Calculated properties

At the DFT-HSE06 level, the (010) surface of Ca3In2As4 (Pnnm) (ending in Ca over As, from the bulk band edges) shows an ionization potential of 3.2 eV.

At the DFT-HSE06 level, a (100) slab of monoclinic Sr<sub>2</sub>ZnAsN (P2<sub>1</sub>/m) (SrN termination above Sr, from the bulk band edges) shows an electron affinity of 1.0 eV.